Calculated properties

- monoclinic Au$_4$AgIn [C2/m], uniaxial strain ε = +0.8% along [001]: PET-OMAD-S (machine-learned potential) softest optical mode frequency at q = 0 (negative if unstable) 53.95 cm-1
- trigonal RbHgGaF$_6$ [P312]: N12 softest optical mode frequency at q = 0 (negative if unstable) 50.23 cm-1
- rhombohedral Cs$_2$RbMg$_3$H$_9$ [R$\bar{3}$m], uniaxial strain ∥ [11$\bar{2}$0]: -3%, transverse dimensions constant: DFT-r2SCAN softest optical mode frequency at q = 0 (negative if unstable) 58.69 cm-1
- tetragonal Ti$_3$FeRh$_2$ [P4/mmm]: PET-OMat-S (machine-learned potential) softest optical mode frequency at q = 0 (negative if unstable) 64.14 cm-1
- orthorhombic ordered Mg$_{0.5}$Cd$_{0.5}$Se [Pmn2$_1$]: DFT-PBEsol softest optical mode frequency at q = 0 (negative if unstable) 41.98 cm-1
- rhombohedral GaGePb [R$\bar{3}$m]: DFT-r2SCAN softest optical mode frequency at q = 0 (negative if unstable) 28.12 cm-1
- orthorhombic CuGeO$_3$, uniaxial strain ∥ [010]: -1.5%, transverse dimensions constant: r2SCAN+D3(BJ) (remark: not the ground state) softest optical mode frequency at q = 0 (negative if unstable) 60.33 cm-1
- tetragonal ordered InP$_{0.4}$As$_{0.6}$ [I$\bar{4}$m2]: PET-OMat-S (machine-learned potential) softest optical mode frequency at q = 0 (negative if unstable) 44.62 cm-1, Tr(κ$_L$)/3 at 300 K 18.89 W/(m K), lattice thermal conductivity perpendicular to the c axis at 300 K 21.09 W/(m K), mean κ$_{lat}$ of the monoisotopic crystal at T = 300 K 18.92 W/(m K)
- tetragonal HfZrW$_2$Ge$_2$ [I4mm], keeping the HfZrV$_2$Ge$_2$ lattice: DFT-PBEsol softest optical mode frequency at q = 0 (negative if unstable) 106.1 cm-1
- orthorhombic ordered Sn$_{0.25}$Ge$_{0.125}$Si$_{0.625}$ [Cmm2]: DFT-r2SCAN softest optical mode frequency at q = 0 (negative if unstable) 73.04 cm-1
- orthorhombic HfTaTi$_2$N$_4$ [Pmmm]: PET-MAD-S 1.6 (machine-learned potential) softest optical mode frequency at q = 0 (negative if unstable) -148.9 cm-1
- cubic YPd$_7$ [Fm$\bar{3}$m]: HSE12 softest optical mode frequency at q = 0 (negative if unstable) 80.53 cm-1
- Pd5PtAg2 [P2/m]: PET-OMat-S (machine-learned potential) softest optical mode frequency at q = 0 (negative if unstable) 59.56 cm-1
- cubic Nb$_2$VMn [Fm$\bar{3}$m]: DFT-r2SCAN softest optical mode frequency at q = 0 (negative if unstable) 221.8 cm-1
- Rh2In2Sn [P-3m1], +1.5% biaxial strain in the (0001) plane: SevenNet-l3i5 (machine-learned potential) softest optical mode frequency at q = 0 (negative if unstable) 75.28 cm-1
- tetragonal LaGa$_6$AlN$_8$ [P$\bar{4}$2m]: PET-OMAD-S (machine-learned potential) softest optical mode frequency at q = 0 (negative if unstable) 83.45 cm-1, Tr(κ$_L$)/3 at 300 K 12.36 W/(m K), lattice thermal conductivity perpendicular to the c axis at 300 K 14.56 W/(m K), κ$_L$,c(300 K) 7.958 W/(m K), mean κ$_{lat}$ of the monoisotopic crystal at T = 300 K 12.78 W/(m K)